{"compound": "orthorhombic Ag5PS4Cl2", "space_group": "Amm2, orthorhombic", "system": "+1.12% shear deformation between [001] and [100]", "method": "GGA-PBEsol", "energy relative to the unstrained cell [meV/atom]": 0.105, "shear stress [GPa]": 0.152}